First-principles data

With RPBE, we obtain for Ni3IrGe2Si2 (I4mm) (remark: doubtful: it includes the strain energy of another functional's geometry) a mixing enthalpy with respect to Pmm2 Ni2GeSi and Pmm2 Ir2GeSi of -32.22 meV atom⁻¹.